Computed values

r2SCAN+U predicts that V6O11F in P1, no. 1 has an electron effective mass m* of 2.30 m_e.
r2SCAN+rVV10 predicts that RbLa2Br6 in C2/m has an electron effective mass m* of 0.54 m_e.
r2SCAN+rVV10 gives KLaMgS3 in Pnma a ΔHf of -2.00 eV per atom.
r2SCAN gives GaAuMg2Sr in I4mm, no. 107 a magnitude of e²qQ/h at the Mg site of 1.15 MHz, a highest zero-field quadrupole resonance frequency of the Mg nuclei of 0.346 MHz, an EFG Vzz (Ga) of -1.41 ×10²¹ V/m², a ηQ(Ga) of 0.00, a magnitude of e²qQ/h at the Ga site of 5.82 MHz and a highest zero-field quadrupole resonance frequency of the Ga nuclei of 2.91 MHz.
r2SCAN predicts that ZnCa in Pnma, no. 62 has a stiffness coefficient c11 of 36.3 GPa, a stiffness coefficient c12 of 35.2 GPa, a stiffness coefficient c13 of 24.5 GPa, a stiffness coefficient c22 of 55.0 GPa, a stiffness coefficient c23 of 27.7 GPa and a stiffness coefficient c33 of 50.0 GPa.
r2SCAN+rVV10 predicts that LaPb2NaI8 in P2/m, no. 10 has an avg. Bader vol. (Na) of 10.2 Å³, an avg. Bader vol. (Pb) of 26.9 Å³, an avg. Bader vol. (La) of 23.3 Å³ and an avg. Bader vol. (I) of 53.0 Å³.
r2SCAN+SOC predicts that Zn2GeF6 in P-31m, no. 162 has a SOC-induced valence-band spin splitting of 0.00 meV, a valence-band spin-splitting coefficient α of 0.00 eV Å, a conduction-electron spin splitting of 0.00 meV and a conduction-band spin-splitting constant α of 0.00 eV Å.
r2SCAN+rVV10 gives La5SbTe4 in I4/mmm, no. 139 a V/N of 33.9 A^3/atom.
r2SCAN predicts that FeTiC in P-62m, no. 189 has a partial DOS of Ti 3d states at EF per eV and Ti atom of 0.54, a partial DOS of Fe 3d states at EF per eV and Fe atom of 0.58 and a partial DOS of C 2p states at EF per eV and C atom of 0.15.
r2SCAN predicts that La2Co2GeSi in P4mm has a d(log moment)/d(log volume) of 0.57 and a bulk modulus −V(∂P/∂V) of 53.0 GPa.
r2SCAN+rVV10 gives C12H13N3O5 in P-1, no. 2 an avg. Bader vol. (C) of 9.6 Å³, an avg. Bader vol. (H) of 4.9 Å³, an avg. Bader vol. (O) of 15.8 Å³ and an avg. Bader vol. (N) of 10.0 Å³.
r2SCAN predicts that In2Ba3Ge2 in Immm, no. 71 has an unscreened Drude ħω_p of 2.04 eV, a lowest unscreened intraband plasma energy over electric-field directions of 0.65 eV, a first (lowest) plasmon energy of 10.00 eV, an interband absorption edge of 0.37 eV, a solar absorptance αs (opaque) of 58 % and a T_vis of a 10 nm film of 28 %.
r2SCAN+U predicts that Ta2Mn2O7 in C2/m, no. 12 has an electron effective mass at 5° from the normal to the bc plane of 1.6 m_e, a me* at 5° from c of 3.5 m_e and a conduction-band effective mass along b of 8.1 m_e.
r2SCAN gives MgSbF5 in P2_1/c, no. 14 an EFG Vzz (Mg) of 1.17 ×10²¹ V/m², a ηQ(Mg) of 0.42, a magnitude of e²qQ/h at the Mg site of 5.64 MHz, a highest zero-field quadrupole resonance frequency of the Mg nuclei of 1.64 MHz, an EFG Vzz (Sb) of -23.5 ×10²¹ V/m² and a ηQ(Sb) of 0.07.
r2SCAN predicts that Ga4Zn3RhLa2 in P-4m2, no. 115 has an unscreened Drude ħω_p of 4.24 eV, a lowest unscreened intraband plasma energy over electric-field directions of 3.83 eV, a first (lowest) plasmon energy of 13.36 eV, a −Re(ε)/Im(ε) at a wavelength of 633 nm of 0.37, a solar absorptance αs (opaque) of 38 % and a T_vis of a 10 nm film of 24 %.
r2SCAN shifted to the HSE06 gap gives IrAlAcO6 in P312, no. 149 a long-wavelength limit of the optical refractive index n∞ of 2.35, an electronic dielectric constant of 5.53, a refractive index at 589 nm of 2.83, a birefringence in the long-wavelength limit of 0.080, a Δn(589 nm) of 0.399 and a direct absorption onset at α = 1 μm⁻¹ of 1.95 eV.
r2SCAN gives Zn15Ru2Ca2 in R-3m, no. 166 a shortest Ru–Ru distance of 2.47 angstrom, a shortest Zn–Zn distance of 2.52 angstrom and a closest Ca–Ru contact distance of 3.12 angstrom.
HSE06 gives Cs2Li2P2Se6 in C2/m a calculated E_gap of 2.40 eV.
r2SCAN predicts that Ga2Co in I4/mmm, no. 139 has a mean Bader charge on cobalt atoms of -0.50 e and a mean Bader charge on gallium atoms of 0.25 e.
r2SCAN predicts that YCuZnGa2 in I-4m2 has an avg. Bader vol. (Y) of 16.3 Å³, an avg. Bader vol. (Cu) of 16.2 Å³, an avg. Bader vol. (Zn) of 16.0 Å³ and an avg. Bader vol. (Ga) of 19.1 Å³.
r2SCAN predicts that CaAg4ZnGa2 in R-3m has an unscreened Drude ħω_p of 6.34 eV, a lowest unscreened intraband plasma energy over electric-field directions of 5.01 eV, a first (lowest) plasmon energy of 11.14 eV, a −Re(ε)/Im(ε) at a wavelength of 633 nm of 0.97, a solar absorptance αs (opaque) of 26 % and a T_vis of a 10 nm film of 30 %.
r2SCAN predicts that Zn13La in Fm-3c, no. 226 has a Fermi-level density of states of 0.25 per eV per atom.
r2SCAN predicts that Sn4AlAg3Ca2 in P-4m2, no. 115 has a lightness (L*) of 76, a CIE 1976 a* coordinate of -1, a CIELAB b* of -7 and a C* (CIELAB color) of 7.
HSE06 predicts that Pb2GeI6 in R-3m has a calculated E_gap of 2.43 eV.